Calculated properties

| compound | case | method | remark | bond dissociation energy at 0 K [eV] |
|---|---|---|---|---|
| cleavage of the ZrF–H bond in gas-phase ZrHF | - | CCSD(T)//ωB97X-D3(BJ) | not checked against measurements; a ground state's spin is unsure | 2.79 |
| gas-phase dissociation WCl5(PMe3) → WCl4(PMe3) + Cl | - | r2SCAN-D4//ωB97X-D3(BJ) | not checked against measurements | 2.86 |
| reaction HNCO(g) → CO(g) + NH(g) | parent molecule: isocyanic acid | r2SCAN-D4//ωB97X-D3(BJ) | not checked against measurements | 4.06 |
| cleavage of the GeF2I–I bond in gas-phase GeF2I2 | - | PBE0-D3(BJ)//ωB97X-D3(BJ) | not checked against measurements | 2.53 |